Calculated properties

| Crystal | Space group | Functional | Electron occupation of the 5p subshell per tellurium atom | Centre of gravity of the occupied Te 5p states with respect to the Fermi energy [eV] |
|---|---|---|---|---|
| Pt₂AuTe₃ | P3̄m1, #164 | r2SCAN meta-GGA | 4.1 | -3.41 |